DFT results

Crystal & Symmetry & Case & Functional & Magnetization M [μB per atom] \\
\hline
cesium manganese iodide & P63/mmc, #194 & -2.4% biaxial strain in the (0001) plane & DFT-PBE & 0.0 \\
Ni3Au3Mn2 & P-4m2, #115 & - & DFT-r2SCAN & 1.2 \\
Cu2AgMn6O12 & P-3, #147 & - & PBE+U & 1.0 \\
NiMnCl2Br2 & C2/m, #12 & - & r2SCAN0 & 1.2 \\